Computed values

transition state 2 of the aqueous-phase AlCl2(H2O)-OAl(OH)2(H2O) + H3PO4 reaction (Al–O scission, cluster model of Al2O3), 3 further explicit waters, etchant at 1 mol/L, a path on which the metal first binds the new group; at this point: Al-O breaks
functional: ωB97M-V/SMD//B3LYP-D4
WBI of the Al–O bond to the leaving group: 0.14
IAO charge on the central Al atom: 1.21 e
intrinsic atomic orbital (IAO) charge of the departing oxygen: -0.88 e